DFT results

Q: What does DFT (r2SCAN) give for La$_2$Au$_3$Al$_4$Si$_2$ [Cmmm, #65]?
A: The calculated band gap with SOC is 0.00 eV.

Q: What does DFT (r2SCAN) give for Ba$_8$Au$_2$Ga [Cm, #8]?
A: The calculated band gap with SOC is 0.00 eV.